Relaxed structures from a DFT study of Au on Ga's site at the perfect screw dislocation in GaAs (F-43m)

They can include metastable forms and reference structures, such as a clean host or a free molecule. Learned potentials proposed many of the starting structures, and made any amorphous part.

The defect in the dipole's cell (As288AuGa287, charge -1, net moment 1 μB), relaxed in r2SCAN:
576
Lattice="21.2493 -19.6576 2.0034 20.655 19.6576 -2.0062 0 0 16.0337" pbc="T T T"
Ga 30.108 10.234 -0.961
As 13.844 9.348 -0.755
As 27.777 9.464 -0.751
Ga 13.84 6.895 -0.682
As 25.469 6.179 -0.562
Ga 16.159 10.18 -0.6
Ga 23.127 10.26 -0.566
As 16.158 12.632 -0.565
Ga 25.432 13.559 -0.589
As 18.513 6.122 -0.509
Ga 20.824 6.963 -0.489
As 20.813 9.419 -0.531
As 23.117 12.717 -0.505
Ga 18.466 13.477 -0.473
Ga 18.542 3.67 -0.365
As 18.443 15.929 -0.324
Ga 20.74 16.784 -0.291
Ga 40.723 0.396 0.028
As 20.663 19.233 -0.025
Ga 5.789 0.486 0.116
Ga 29.998 0.535 0.229
As 25.701 -3.658 0.373
Ga 14.122 -2.954 0.383
Ga 28.017 -2.809 0.445
As 5.687 2.926 0.389
Ga 35.909 3.59 0.495
Ga 8.002 3.701 0.621
As 11.853 -3.881 0.697
As 33.609 2.735 0.746
As 8.01 6.167 0.731
As 30.413 -6.928 0.822
Ga 11.811 -6.297 0.78
Ga 31.291 6.958 0.925
As 10.337 9.41 0.973
As 31.29 9.418 0.995
As 9.46 -6.967 1.127
Ga 10.33 6.949 1.057
Ga 32.719 -6.096 1.173
As 32.711 -3.603 1.244
As 28.943 6.255 1.224
Ga 12.667 10.193 1.195
As 12.726 2.786 1.328
Ga 28.954 3.831 1.3
Ga 26.619 10.28 1.296
As 15.018 6.093 1.368
Ga 24.307 6.996 1.449
As 17.328 9.376 1.421
As 24.299 9.453 1.422
As 26.618 12.742 1.367
Ga 14.984 13.466 1.419
Ga 7.041 -2.765 1.532
Ga 15.031 3.635 1.516
As 21.994 6.154 1.523
Ga 17.335 6.921 1.472
Ga 19.641 10.216 1.474
As 19.63 12.67 1.525
Ga 21.938 13.514 1.525
As 4.741 -3.638 1.589
Ga 35.043 -2.849 1.563
As 26.663 2.907 1.578
As 10.712 -0.566 1.662
As 19.711 2.849 1.676
Ga 22.015 3.697 1.662
As 21.903 15.966 1.684
As 34.982 -0.404 1.927
Ga 12.946 0.371 1.917
Ga 26.612 0.437 1.893
As 17.502 -0.453 2.02
As 24.341 -0.396 1.976
Ga 2.283 0.439 2.009
Ga 19.796 0.402 1.962
As 6.958 -0.33 2.099
Ga 37.275 0.379 2.059
As 19.999 -16.81 2.308
Ga 22.3 -15.955 2.316
As 22.198 -3.692 2.281
Ga 17.571 -2.904 2.272
Ga 24.501 -2.836 2.313
As 19.921 -6.989 2.443
Ga 22.232 -6.145 2.442
As 15.27 -3.751 2.405
As 37.178 2.824 2.417
Ga 4.53 3.733 2.411
As 22.281 -13.5 2.452
Ga 17.613 -12.749 2.507
Ga 24.592 -12.661 2.519
As 24.593 -10.202 2.546
Ga 19.929 -9.446 2.496
Ga 15.279 -6.205 2.544
As 15.301 -13.589 2.62
As 17.617 -10.287 2.553
As 26.914 -6.9 2.596
As 29.276 -3.616 2.588
Ga 10.612 -2.912 2.616
Ga 26.907 -9.355 2.674
As 9.174 3.016 2.722
Ga 12.965 -9.475 2.772
As 12.969 -7.025 2.781
Ga 29.246 -6.083 2.768
Ga 30.057 0.607 2.846
Ga 32.471 3.694 2.776
As 32.464 6.148 2.883
Ga 9.076 0.611 3.069
As 11.523 6.113 3.13
Ga 30.112 10.252 3.051
As 33.92 -7.011 3.175
Ga 8.29 -6.097 3.195
Ga 11.523 3.645 3.226
Ga 31.584 -2.887 3.32
As 30.131 3.011 3.254
Ga 13.841 6.924 3.327
Ga 27.784 7.013 3.28
As 13.832 9.386 3.253
As 27.784 9.469 3.276
As 8.315 -3.626 3.367
As 25.469 6.188 3.449
Ga 16.154 10.193 3.404
Ga 23.125 10.251 3.442
As 16.148 12.648 3.436
Ga 25.43 13.549 3.412
As 36.226 -3.736 3.548
As 18.507 6.108 3.498
Ga 20.819 6.954 3.517
As 20.812 9.41 3.476
As 23.117 12.707 3.501
Ga 18.46 13.482 3.537
As 16.217 2.811 3.581
Ga 18.53 3.654 3.644
Ga 25.489 3.731 3.563
Ga 38.528 -2.903 3.701
Ga 3.546 -2.832 3.653
As 23.184 2.888 3.685
As 18.434 15.935 3.689
Ga 20.733 16.79 3.723
As 27.932 -0.323 3.864
As 38.5 -0.455 3.988
As 3.388 -0.393 3.997
As 20.956 -0.424 3.991
Ga 16.264 0.372 3.963
Ga 23.234 0.438 3.959
Ga 33.94 0.393 4.047
Ga 40.775 0.404 4.024
As 20.656 19.238 4.014
As 13.936 -0.481 4.068
Ga 5.654 0.441 4.079
As 23.478 -16.77 4.295
Ga 18.823 -15.991 4.347
As 18.738 -3.726 4.291
Ga 21.038 -2.873 4.256
As 31.695 -0.55 4.276
Ga 18.762 -6.18 4.441
As 25.697 -3.635 4.378
Ga 14.078 -2.925 4.391
Ga 28.001 -2.758 4.423
As 5.708 2.909 4.399
As 18.803 -13.535 4.488
As 25.761 -13.471 4.53
Ga 21.113 -12.694 4.466
As 21.106 -10.237 4.502
Ga 23.42 -9.396 4.534
As 16.453 -7.019 4.534
As 23.413 -6.939 4.47
Ga 35.979 3.633 4.482
Ga 16.456 -9.473 4.574
Ga 25.729 -6.093 4.554
Ga 14.14 -12.753 4.665
Ga 28.074 -12.649 4.697
As 14.146 -10.301 4.728
As 28.077 -10.197 4.7
As 11.745 -3.659 4.683
As 33.669 2.803 4.673
Ga 7.995 3.836 4.681
As 30.415 -6.961 4.837
Ga 11.759 -6.145 4.781
As 7.987 6.257 4.755
Ga 30.404 -9.414 4.926
Ga 31.277 6.962 4.938
As 10.339 9.415 4.984
As 31.283 9.419 5.008
As 9.451 -6.941 5.145
Ga 10.333 6.959 5.064
Ga 32.768 -6.283 5.18
As 32.811 -3.868 5.248
As 28.96 6.166 5.243
Ga 12.667 10.187 5.24
Ga 28.958 3.695 5.341
Ga 26.606 10.29 5.304
As 12.718 2.736 5.366
As 15.012 6.075 5.371
As 17.328 9.368 5.418
As 24.294 9.448 5.432
As 26.602 12.742 5.381
Ga 14.985 13.446 5.44
Ga 7.062 -2.808 5.506
Ga 15.027 3.61 5.531
As 21.987 6.155 5.531
Ga 17.33 6.912 5.476
Ga 24.3 6.991 5.46
Ga 19.641 10.213 5.479
As 19.635 12.669 5.528
Ga 21.946 13.516 5.529
As 4.749 -3.655 5.589
Ga 35.083 -2.944 5.573
As 26.64 2.924 5.584
Ga 9.04 0.558 5.675
As 19.71 2.85 5.682
Ga 22.014 3.702 5.666
As 21.918 15.972 5.684
Ga 26.742 0.48 5.84
As 35.144 -0.498 5.942
Ga 19.778 0.4 5.941
As 17.496 -0.46 5.968
As 6.832 -0.387 6.03
As 24.435 -0.379 5.973
Ga 37.386 0.376 6.037
Ga 12.85 0.33 6.132
Ga 2.288 0.439 6.063
As 20.012 -16.806 6.311
Ga 22.309 -15.958 6.321
As 22.21 -3.681 6.296
Ga 17.561 -2.908 6.267
Ga 24.514 -2.821 6.328
As 15.262 -3.759 6.386
As 37.194 2.811 6.413
Ga 4.529 3.731 6.395
As 22.288 -13.502 6.458
Ga 17.627 -12.733 6.517
Ga 24.597 -12.661 6.529
Ga 19.936 -9.437 6.508
As 19.928 -6.98 6.456
Ga 15.277 -6.213 6.539
Ga 22.24 -6.137 6.453
As 15.315 -13.563 6.632
As 17.624 -10.275 6.566
As 24.59 -10.206 6.553
As 26.902 -6.925 6.598
As 29.226 -3.648 6.566
Ga 12.96 -9.477 6.748
Ga 26.908 -9.382 6.676
As 12.959 -7.022 6.73
As 9.168 2.871 6.655
Ga 29.223 -6.104 6.766
Ga 10.61 -3.013 6.831
Ga 32.441 3.64 6.803
As 31.648 -0.576 6.879
As 32.457 6.109 6.873
Ga 31.566 -3.004 7.131
As 10.695 -0.587 7.085
As 11.506 6.103 7.134
Ga 30.105 10.241 7.064
As 33.916 -7.021 7.249
Ga 8.269 -6.105 7.218
Ga 11.478 3.642 7.202
As 30.12 2.882 7.328
Ga 13.839 6.89 7.334
Ga 27.774 7.019 7.254
As 13.843 9.342 7.261
As 27.776 9.467 7.269
As 8.272 -3.648 7.408
Ga 16.161 10.167 7.408
As 16.163 12.616 7.436
Ga 25.432 13.558 7.43
As 18.511 6.123 7.508
As 25.467 6.181 7.455
Ga 20.823 6.962 7.528
As 20.813 9.418 7.487
Ga 23.127 10.259 7.451
As 23.117 12.716 7.513
Ga 18.467 13.471 7.541
As 36.22 -3.761 7.587
As 16.24 2.818 7.597
Ga 25.485 3.724 7.599
Ga 38.518 -2.909 7.72
Ga 3.564 -2.826 7.655
As 23.176 2.887 7.691
Ga 18.541 3.67 7.653
As 18.446 15.924 7.69
Ga 20.742 16.781 7.723
As 27.776 -0.391 7.939
Ga 33.802 0.323 7.86
Ga 23.228 0.436 7.931
As 38.456 -0.464 8.035
As 3.492 -0.383 8.016
As 20.931 -0.42 7.984
Ga 16.427 0.382 7.967
As 20.661 19.229 7.999
As 14.186 -0.503 8.056
Ga 40.734 0.399 8.054
Ga 5.792 0.484 8.136
As 23.475 -16.767 8.311
As 18.722 -3.72 8.296
Ga 21.024 -2.869 8.26
Ga 29.983 0.564 8.284
Ga 18.835 -15.992 8.354
Ga 18.751 -6.176 8.449
As 25.698 -3.657 8.39
Ga 14.123 -2.953 8.401
As 5.685 2.924 8.409
As 18.807 -13.538 8.494
As 25.763 -13.471 8.543
Ga 21.115 -12.698 8.471
As 21.107 -10.243 8.51
Ga 23.419 -9.403 8.543
As 16.44 -7.014 8.544
As 23.41 -6.948 8.48
Ga 28.013 -2.811 8.467
Ga 35.973 3.598 8.474
Ga 16.445 -9.473 8.584
Ga 25.725 -6.11 8.563
As 33.665 2.728 8.649
Ga 8 3.697 8.639
Ga 14.128 -12.748 8.673
Ga 28.07 -12.63 8.742
As 14.124 -10.283 8.735
As 28.076 -10.181 8.726
As 11.854 -3.879 8.715
As 8.007 6.163 8.749
As 30.404 -6.947 8.841
Ga 11.811 -6.295 8.8
Ga 30.409 -9.408 8.938
Ga 31.291 6.949 8.944
As 10.333 9.4 8.992
As 31.291 9.411 9.015
As 9.459 -6.962 9.149
Ga 10.327 6.941 9.075
Ga 32.714 -6.148 9.195
As 28.94 6.256 9.239
Ga 12.665 10.175 9.216
As 32.7 -3.669 9.273
As 12.726 2.786 9.346
Ga 28.956 3.833 9.31
Ga 26.617 10.28 9.315
As 15.017 6.093 9.387
As 17.326 9.377 9.438
As 24.298 9.453 9.44
As 26.617 12.742 9.386
Ga 14.99 13.421 9.422
Ga 15.03 3.636 9.534
As 21.992 6.154 9.541
Ga 17.334 6.922 9.489
Ga 24.305 6.996 9.467
Ga 19.639 10.215 9.491
As 19.628 12.669 9.542
Ga 21.937 13.513 9.541
As 4.742 -3.64 9.607
Ga 35.034 -2.931 9.58
Ga 7.042 -2.766 9.551
As 26.665 2.904 9.591
As 10.712 -0.565 9.679
As 19.71 2.85 9.694
Ga 22.014 3.698 9.679
As 21.902 15.965 9.701
As 34.885 -0.494 9.917
Ga 12.946 0.372 9.934
Ga 26.606 0.433 9.898
As 17.502 -0.453 10.037
As 24.336 -0.398 9.987
Ga 2.28 0.437 10.031
Ga 19.795 0.402 9.98
Ga 37.208 0.361 10.036
As 6.96 -0.331 10.119
As 20.004 -16.809 10.327
Ga 22.305 -15.956 10.336
As 22.195 -3.693 10.297
Ga 17.57 -2.904 10.29
Ga 24.498 -2.838 10.33
As 15.269 -3.752 10.422
As 37.157 2.803 10.432
Ga 4.526 3.729 10.431
As 22.28 -13.501 10.47
Ga 17.62 -12.75 10.523
Ga 24.591 -12.663 10.537
Ga 19.93 -9.448 10.514
As 19.92 -6.991 10.46
Ga 22.23 -6.146 10.459
As 15.305 -13.59 10.627
As 17.617 -10.289 10.569
As 24.59 -10.206 10.563
As 26.906 -6.908 10.613
Ga 15.279 -6.206 10.562
As 29.259 -3.634 10.604
Ga 10.612 -2.911 10.635
Ga 26.903 -9.362 10.691
As 9.174 3.015 10.741
Ga 12.965 -9.479 10.791
As 12.969 -7.027 10.799
Ga 29.236 -6.098 10.785
Ga 32.485 3.618 10.805
Ga 30.018 0.61 10.861
As 32.476 6.091 10.877
Ga 9.077 0.611 11.088
As 11.522 6.112 11.149
Ga 30.114 10.247 11.069
As 33.918 -7.036 11.199
Ga 8.289 -6.096 11.216
Ga 11.523 3.645 11.245
Ga 31.566 -2.928 11.333
As 30.125 3.005 11.267
Ga 13.841 6.923 11.348
Ga 27.784 7.009 11.298
As 13.831 9.383 11.276
As 27.784 9.466 11.293
As 8.315 -3.625 11.387
Ga 16.154 10.192 11.425
Ga 25.428 13.549 11.43
As 36.241 -3.798 11.539
As 18.505 6.111 11.517
As 25.469 6.185 11.465
Ga 20.818 6.955 11.535
As 20.81 9.411 11.494
Ga 23.123 10.251 11.46
As 16.145 12.645 11.459
As 23.115 12.707 11.519
As 16.217 2.811 11.598
Ga 25.492 3.729 11.579
Ga 18.456 13.483 11.552
Ga 38.523 -2.911 11.709
Ga 3.545 -2.834 11.671
As 23.186 2.887 11.701
Ga 18.53 3.656 11.662
As 18.427 15.937 11.704
Ga 20.726 16.79 11.738
As 27.91 -0.334 11.874
As 38.438 -0.464 11.985
As 3.388 -0.395 12.015
As 20.958 -0.425 12.008
Ga 16.264 0.372 11.981
Ga 23.236 0.437 11.976
Ga 40.731 0.394 12.03
As 20.638 19.238 12.017
As 13.936 -0.481 12.086
Ga 33.889 0.328 12.086
Ga 5.654 0.441 12.098
As 31.632 -0.585 12.239
As 23.473 -16.773 12.318
As 18.737 -3.729 12.308
Ga 21.037 -2.875 12.274
Ga 18.812 -16.01 12.364
As 25.692 -3.639 12.394
Ga 14.078 -2.926 12.408
Ga 27.998 -2.769 12.448
As 5.708 2.909 12.417
As 18.793 -13.55 12.506
As 25.757 -13.475 12.549
Ga 21.105 -12.703 12.483
As 21.101 -10.245 12.52
As 23.409 -6.944 12.488
Ga 18.76 -6.183 12.459
Ga 35.961 3.608 12.511
Ga 16.454 -9.482 12.592
Ga 23.415 -9.402 12.551
As 16.452 -7.025 12.551
Ga 25.725 -6.097 12.572
Ga 14.142 -12.772 12.682
Ga 28.07 -12.655 12.715
As 14.144 -10.316 12.744
As 28.072 -10.204 12.718
As 11.745 -3.661 12.7
As 33.666 2.748 12.714
Ga 7.995 3.836 12.699
Ga 11.759 -6.147 12.799
As 7.987 6.258 12.773
Ga 30.397 -9.423 12.943
As 30.404 -6.973 12.854
Ga 31.288 6.931 12.947
As 10.339 9.418 13.002
As 31.288 9.397 13.015
Ga 10.333 6.961 13.082
As 9.451 -6.945 13.162
Ga 32.754 -6.295 13.196
As 32.801 -3.89 13.261
As 28.963 6.159 13.258
Ga 12.665 10.195 13.261
Ga 26.606 10.288 13.321
As 12.719 2.736 13.384
Ga 28.962 3.69 13.371
As 15.012 6.076 13.391
As 17.325 9.374 13.442
As 24.294 9.447 13.449
As 26.601 12.741 13.397
Ga 35.097 -3.019 13.546
Ga 7.061 -2.807 13.524
Ga 15.028 3.611 13.55
As 21.988 6.154 13.548
Ga 17.329 6.916 13.496
Ga 24.301 6.989 13.477
Ga 19.64 10.216 13.497
As 19.632 12.673 13.545
Ga 14.984 13.453 13.467
Ga 21.943 13.519 13.546
As 4.748 -3.655 13.606
As 26.642 2.92 13.601
Ga 9.041 0.558 13.693
As 19.711 2.849 13.698
Ga 22.015 3.7 13.683
As 21.914 15.974 13.701
As 35.104 -0.63 13.928
Ga 26.741 0.478 13.861
As 17.498 -0.461 13.985
As 6.834 -0.387 14.047
As 24.435 -0.382 13.991
Ga 19.78 0.399 13.958
Ga 12.85 0.331 14.149
Ga 37.31 0.336 14.063
Ga 2.275 0.438 14.072
As 19.988 -16.817 14.336
Ga 22.292 -15.966 14.341
As 22.209 -3.685 14.313
Ga 17.561 -2.91 14.284
Ga 24.514 -2.826 14.346
As 15.262 -3.762 14.403
Ga 4.526 3.732 14.41
As 22.279 -13.509 14.477
Ga 17.617 -12.746 14.537
Ga 24.59 -12.665 14.547
Ga 19.931 -9.444 14.526
As 19.925 -6.986 14.474
Ga 22.237 -6.141 14.47
As 37.144 2.78 14.457
As 17.619 -10.285 14.584
As 24.586 -10.21 14.571
As 26.9 -6.926 14.615
Ga 15.276 -6.216 14.556
As 29.232 -3.644 14.577
As 15.306 -13.584 14.653
Ga 26.905 -9.383 14.693
As 12.959 -7.029 14.745
As 9.17 2.872 14.672
Ga 12.96 -9.486 14.764
Ga 29.221 -6.098 14.783
Ga 10.61 -3.013 14.847
As 31.648 -0.529 14.776
Ga 32.447 3.611 14.885
As 32.457 6.094 14.894
Ga 31.573 -2.936 15.121
As 10.696 -0.588 15.102
Ga 8.268 -6.106 15.233
Ga 11.479 3.644 15.22
As 11.508 6.106 15.151
As 33.913 -7.011 15.269
Ga 27.778 7.015 15.272
As 8.272 -3.648 15.424
As 30.114 2.876 15.359
As 36.212 -3.758 15.612
As 16.241 2.817 15.614
Ga 25.486 3.722 15.616
Ga 38.51 -2.909 15.738
Ga 3.561 -2.825 15.671
As 23.178 2.886 15.707
Au 33.792 0.307 15.881
As 38.447 -0.464 16.048
As 3.487 -0.381 16.026
As 20.934 -0.421 16.001
As 27.769 -0.391 15.966
Ga 16.427 0.381 15.984
Ga 23.232 0.435 15.95
As 14.186 -0.503 16.073
As 23.47 -16.768 16.326
As 18.722 -3.721 16.313
Ga 21.025 -2.87 16.277
Ga 18.793 -16.016 16.381
As 18.793 -13.555 16.515
Ga 21.103 -12.708 16.489
As 21.102 -10.25 16.528
As 23.408 -6.951 16.498
Ga 18.75 -6.177 16.466
As 25.764 -13.469 16.559
Ga 16.443 -9.475 16.601
Ga 23.415 -9.407 16.561
As 16.439 -7.016 16.56
Ga 25.724 -6.111 16.58
Ga 14.123 -12.756 16.698
As 28.08 -10.174 16.743
Ga 28.071 -12.624 16.758
As 14.123 -10.288 16.753
Ga 30.414 -9.393 16.954
